Crystal  Case  Method  Remark  μ_⊥(TS) − μ_⊥(initial surface) per cell, positive toward the vacuum [e Å]  Charge q on the reacting Ge at the TS geometry by Hirshfeld partitioning [e]  Charge q on the reacting Si at the TS geometry by Hirshfeld partitioning [e]  Charge q on the reacting C at the TS geometry by Hirshfeld partitioning [e]  Charge q on the reacting F at the TS geometry by Hirshfeld partitioning [e]  Change in the slab's outward dipole per simulation cell from the unreacted surface to the products before desorption [e Å]
Si₀.₅Ge₀.₅(100)-p(2×2) buckled-dimer surface, no adsorbates  etch step CH3F(g) → CH3 (on 1 Ge) + F (on 1 Si) (CH3F breaking its C-F bond), A_cell = 1.22 nm²  r2SCAN+rVV10  one random arrangement of the alloy  0.25  -0.08  0.12  0.03  -0.07  0.03